CrAu2 (space group I4/mmm) | BLYP | density of states within about 0.4 eV of the Fermi energy 0.605 states/eV per atom | maximum site-projected spin moment 3.636 Bohr magnetons
TaNb11 (space group Cmmm, #65) | PBEsol | density of states within about 0.4 eV of the Fermi energy 1.390 states/eV per atom
Mo3Nb2Se10 (space group Cm, #8), -1.2% isotropic strain within the (001) plane | r2SCAN+D3(BJ) | density of states within about 0.4 eV of the Fermi energy 0.281 states/eV per atom | elastic strain energy 2.308 meV/atom | half-trace of the in-plane stress tensor (compression negative) -1.532 GPa
CrAsS2 (space group C2/m, #12) | r2SCAN | density of states within about 0.4 eV of the Fermi energy 0.233 states/eV per atom | maximum site-projected spin moment 2.789 Bohr magnetons
HfFe4Al8 (space group I4/mmm) | r2SCAN | density of states within about 0.4 eV of the Fermi energy 0.433 states/eV per atom | degree of spin polarisation around E_F -23.22 % | maximum site-projected spin moment 1.847 Bohr magnetons
Zn6Ni5Mn (space group Immm, #71) | rMS-RPBEl | density of states within about 0.4 eV of the Fermi energy 0.396 states/eV per atom | degree of spin polarisation around E_F -16.00 % | maximum site-projected spin moment 3.538 Bohr magnetons
Tc2Ba6N6O (space group R-3, #148) | MS-PBEl | density of states within about 0.4 eV of the Fermi energy 0.586 states/eV per atom
HfSnS2Te2 (space group Imma), -2.4% biaxial strain in the (001) plane | PBEsol | density of states within about 0.4 eV of the Fermi energy 0.321 states/eV per atom | elastic strain energy 6.289 meV/atom | half-trace of the in-plane stress tensor (compression negative) -1.685 GPa